Computed values

According to r2SCAN+rVV10, a substrate-free HfO2 film 8 cation layers thick, cut parallel to the (110) plane of the monoclinic P21/c crystal (after adsorption of 4 H2O per 38 Å² on each of the two surfaces) (remark: not checked against measurements) has an ECoN in cation layer 1 from the surface (mean of both sides) of 6.7, an ECoN in cation layer 2 from the surface (mean of both sides) of 6.8, an ECoN in cation layer 3 from the surface (mean of both sides) of 6.7 and an ECoN in cation layer 4 from the surface (mean of both sides) of 6.8.
At the r2SCAN+rVV10 level, a freestanding (110)-oriented Hf0.5Zr0.5O2 thin film 8 cation layers thick, cut from the ferroelectric orthorhombic Pca2_1 phase (polar axis [001], Hf planes alternating with Zr planes, O → 2 F substitution at a coverage of 3 per 37 Å² on each surface) (remark: not checked against measurements; it may have no barrier to the lower form; only metastable) shows an ECoN in cation layer 1 from the surface (mean of both sides) of 5.7, an ECoN in cation layer 2 from the surface (mean of both sides) of 6.9, an ECoN in cation layer 3 from the surface (mean of both sides) of 6.85 and an ECoN in cation layer 4 from the surface (mean of both sides) of 6.6.